Calculated properties

crystal, symmetry, method, remark, result
trigonal K3ReO5, P3121, DFT-r2SCAN, -, self-trapping energy EST of a hole 1.53 eV; energy of the self-trapped hole level above the valence band maximum 3.14 eV
triclinic Si16S31, P1, r2SCAN+rVV10, -, self-trapping energy EST of a hole 0.75 eV; energy of the self-trapped hole level above the valence band maximum 1.56 eV
cubic Cs2InAlF6, Fm-3m, DFT-r2SCAN, -, self-trapping energy EST of a hole 1.87 eV; energy of the self-trapped hole level above the valence band maximum 3.80 eV
alpha-Mg2P2O7, -, DFT-r2SCAN, -, self-trapping energy EST of a hole 0.96 eV; energy of the self-trapped hole level above the valence band maximum 2.43 eV; depth of the self-trapped hole level on O 2.43 eV
triclinic Cs8Zn8Mo12O47(O2), P1, DFT-r2SCAN, -, self-trapping energy EST of a hole 1.23 eV; energy of the self-trapped hole level above the valence band maximum 2.41 eV
tetragonal Pb2MoO4(SO4), I-4, r2SCAN+rVV10, -, self-trapping energy EST of a hole 0.32 eV; energy of the self-trapped hole level above the valence band maximum 1.26 eV
tetragonal Li2SrGeS4, I-42m, DFT-r2SCAN, no self-trapped carrier was found, self-trapping energy EST of a hole 0.00 eV
Cu2MgSiSe4, Pmn21, DFT-r2SCAN, no self-trapped carrier was found, self-trapping energy EST of a hole 0.00 eV
orthorhombic Mg(OH)F, Pnma, DFT-r2SCAN, -, self-trapping energy EST of a hole 1.00 eV; energy of the self-trapped hole level above the valence band maximum 2.84 eV
CaSi2B2O8, Pnma, DFT-r2SCAN, -, self-trapping energy EST of a hole 1.09 eV; energy of the self-trapped hole level above the valence band maximum 2.52 eV
cubic BeMoO4, Pm-3n, DFT-r2SCAN, -, self-trapping energy EST of a hole 0.60 eV; energy of the self-trapped hole level above the valence band maximum 1.45 eV
ZnScGaO4, P2/m, DFT-r2SCAN, -, self-trapping energy EST of a hole 0.47 eV; energy of the self-trapped hole level above the valence band maximum 1.25 eV